NbTaS3Te (#156) | MS-B86bl (remark: doubtful: it includes the strain energy of another functional's geometry) | formation energy: -0.77 eV/atom
ZrTiAu (I4mm) | r2SCAN | formation energy: -0.42 eV/atom
MnNiO2 (#65) | r2SCAN (remark: doubtful) | formation energy: -1.47 eV/atom
Ga7N3Sb4 (#146) | PBEsol | formation energy: -0.02 eV/atom
PtPd2Cu (#123) | HSE06 | formation energy: -0.13 eV/atom
Y4Pt3Pd (#123) | HSE06 | formation energy: -1.27 eV/atom
SnO2 (#9) | HSE06 (remark: doubtful: it includes the strain energy of another functional's geometry) | formation energy: -1.34 eV/atom; vs experiment: SnO2 (rutile, P42/mnm): formation enthalpy = -138.8 kcal/mol
Mg3ZnO4 (C2/m) | LDA | formation energy: -2.53 eV/atom
La2RhC (#71) | mBEEF (remark: doubtful: it includes the strain energy of another functional's geometry) | formation energy: -0.41 eV/atom
Ti4CoNi7 (#10) | HSE06 | formation energy: -0.17 eV/atom
Au5InGe (#123) | PBEsol | formation energy: -0.04 eV/atom
BeZn3Se4 (I-42m) | SG4 | formation energy: -0.65 eV/atom
BaIr2BP (#107) | r²SCAN+D3(BJ)-ATM | formation energy: -0.81 eV/atom
BaLaGa4 (#191) | PBEsol | formation energy: -0.61 eV/atom
V4MgC2Sb (#187) | PBEsol | formation energy: -0.32 eV/atom
SbAsTeSe2 (Cm) | r²SCAN+D3(BJ) | formation energy: -0.14 eV/atom